Simulation summary

At the r²SCAN, against HSE06's band edges level, the Cu_i defect in Al2 Lu1 O6 Y1 (Pmn21) shows a defect donor level below the conduction band edge of 1.75 eV, an acceptor level above the VBM of 6.10 eV and a depth of the defect's deepest level from the nearer band edge of 1.75 eV.

According to r²SCAN, against HSE06's band edges, the H_i defect in As4 Na8 Ti1 (Fd-3m) has a defect donor level below the conduction band edge of 1.14 eV, a depth of the defect's deepest level from the nearer band edge of 0.63 eV and an acceptor level above the VBM of 0.63 eV.

At the r²SCAN, against HSE06's band edges level, interstitial H in Sm6Ge2RuS14 (P3) (remark: 4f levels left out) shows a defect donor level below the conduction band edge of 1.10 eV, an acceptor level above the VBM of 1.12 eV, a depth of the defect's deepest level from the nearer band edge of 1.10 eV and a ΔE_form(H_i, q = +1) at the VBM of 0.44 eV.

According to r²SCAN, against HSE06's band edges, the As_Se defect in Be1 Mg1 Se2 (Pna21) has a defect donor level below the conduction band edge of 3.29 eV, an acceptor level above the VBM of 1.29 eV, a depth of the defect's deepest level from the nearer band edge of 1.29 eV, a photon energy at the acceptor emission maximum of 2.31 eV and a classical carrier capture barrier ΔEb of 2.62 eV.

At the r²SCAN, against HSE06's band edges level, interstitial H in Cu2ZnSiTe4 (Pc) shows a defect donor level below the conduction band edge of 1.00 eV, an acceptor level above the VBM of 0.34 eV, a depth of the defect's deepest level from the nearer band edge of 0.34 eV and a ΔE_form(H_i, q = +1) at the VBM of 1.44 eV.

According to r²SCAN+rVV10, against HSE06's band edges, the H_i defect in Al1 Be4 C2 N1 (P3m1) has a defect donor level below the conduction band edge of 0.96 eV, an acceptor level above the VBM of 0.94 eV, a depth of the defect's deepest level from the nearer band edge of 0.94 eV and a ΔE_form(H_i, q = +1) at the VBM of 1.10 eV.

According to r²SCAN, against HSE06's band edges, interstitial Co in fergusonite YNbO4 (C2/c) has a defect donor level below the conduction band edge of 0.71 eV, an acceptor level above the VBM of 5.00 eV and a depth of the defect's deepest level from the nearer band edge of 2.51 eV.

According to r²SCAN, against HSE06's band edges, the F_i defect in Al1 O4 Sb1 (I41md) has a defect donor level below the conduction band edge of 1.29 eV, an acceptor level above the VBM of 2.16 eV and a depth of the defect's deepest level from the nearer band edge of 1.29 eV.

At the r²SCAN, against HSE06's band edges level, N on O's site in Cs3VO4 (Pnma) shows a defect donor level below the conduction band edge of 4.06 eV, an acceptor transition level of the dopant relative to the valence-band maximum of 2.64 eV and a depth of the defect's deepest level from the nearer band edge of 2.64 eV.

At the r²SCAN+rVV10, against HSE06's band edges level, the Ga_Ge defect in Br1 Cl1 Ge1 S1 (Pna21) (remark: relaxed again to a b axis 6% shorter than its try's) shows a defect donor level below the conduction band edge of 3.52 eV, an acceptor level above the VBM of 1.19 eV and a depth of the defect's deepest level from the nearer band edge of 1.19 eV.

According to r²SCAN+rVV10, against HSE06's band edges, P on S's site in ZnS (Pa-3) has a defect donor level below the conduction band edge of 1.44 eV, an acceptor transition level of the dopant relative to the valence-band maximum of 0.98 eV and a depth of the defect's deepest level from the nearer band edge of 0.98 eV.

According to r²SCAN, against HSE06's band edges, the Ru_i defect in Al1 O6 Tm3 (R-3) (remark: 4f levels left out) has a defect donor level below the conduction band edge of 2.15 eV, a depth of the defect's deepest level from the nearer band edge of 2.27 eV and an acceptor level above the VBM of 4.20 eV.

According to r²SCAN, against HSE06's band edges, interstitial Ni in calcite-type AlBO3 (R-3c) has a defect donor level below the conduction band edge of 3.41 eV, an acceptor level above the VBM of 7.13 eV and a depth of the defect's deepest level from the nearer band edge of 3.41 eV.

According to r²SCAN, against HSE06's band edges, the H_i defect in ordered CuGa0.5Al0.5Te2 (Pmn21) has a defect donor level below the conduction band edge of 0.86 eV, an acceptor level above the VBM of 0.38 eV, a depth of the defect's deepest level from the nearer band edge of 0.38 eV and a ΔE_form(H_i, q = +1) at the VBM of 1.46 eV.

At the r²SCAN+rVV10, against HSE06's band edges level, the Sr_Ca defect in Ca1 Cl1 In1 S2 (P3m1) (remark: relaxed again to a c axis 7% shorter than its try's) shows a defect donor level below the conduction band edge of 2.02 eV and a depth of the defect's deepest level from the nearer band edge of 0.38 eV.

According to r²SCAN+rVV10, against HSE06's band edges, interstitial H in Mg2BePCl3 (P-3m1) has a defect donor level below the conduction band edge of 1.50 eV, an acceptor level above the VBM of 0.91 eV, a depth of the defect's deepest level from the nearer band edge of 0.91 eV and a formation energy of H_i⁺ at the VBM relative to H2 gas of 1.54 eV.

At the r²SCAN, against HSE06's band edges level, the H_i defect in Ga3 O6 Sc1 (Cm) shows a defect donor level below the conduction band edge of 0.43 eV, an acceptor level above the VBM of 4.17 eV, a depth of the defect's deepest level from the nearer band edge of 0.43 eV and a formation energy of H_i⁺ at the VBM relative to H2 gas of -2.13 eV.

At the r²SCAN+rVV10, against HSE06's band edges level, the H_i defect in Be12 C5 Mg1 N2 (R-3m) shows a defect donor level below the conduction band edge of 0.93 eV, an acceptor level above the VBM of 1.36 eV, a depth of the defect's deepest level from the nearer band edge of 0.93 eV and a ΔE_form(H_i, q = +1) at the VBM of 2.02 eV.

According to r²SCAN, against HSE06's band edges, the H_i defect in zircon-type HfSiO4 has a defect donor level below the conduction band edge of 2.64 eV, an acceptor level above the VBM of 4.60 eV, a depth of the defect's deepest level from the nearer band edge of 2.64 eV and a formation energy of H_i⁺ at the VBM relative to H2 gas of -1.82 eV.

According to r²SCAN, against HSE06's band edges, the Ag_i defect in ZnAl2O4 spinel (Fd-3m) has a defect donor level below the conduction band edge of 1.05 eV and a depth of the defect's deepest level from the nearer band edge of 1.28 eV.

According to r²SCAN+rVV10, against HSE06's band edges, the H_i defect in Cu2 Ge3 I4 Te2 (P-3m1) has a defect donor level below the conduction band edge of 0.71 eV, an acceptor level above the VBM of 0.39 eV, a depth of the defect's deepest level from the nearer band edge of 0.39 eV and a ΔE_form(H_i, q = +1) at the VBM of 1.18 eV.

At the r²SCAN, against HSE06's band edges level, the Ag_i defect in calcium ferrite-type CaAl2O4 (Pnma) shows a defect donor level below the conduction band edge of 1.22 eV, an acceptor level above the VBM of 5.53 eV and a depth of the defect's deepest level from the nearer band edge of 1.81 eV.

According to r²SCAN+rVV10, against HSE06's band edges, the P_S defect in 2H-SnS2 has a defect donor level below the conduction band edge of 1.28 eV.

According to r²SCAN+rVV10, against HSE06's band edges, the Ga_Ge defect in Ge2 I6 Zn1 (P-3m1) has a defect donor level below the conduction band edge of 1.28 eV, an acceptor level above the VBM of 1.03 eV and a depth of the defect's deepest level from the nearer band edge of 1.03 eV.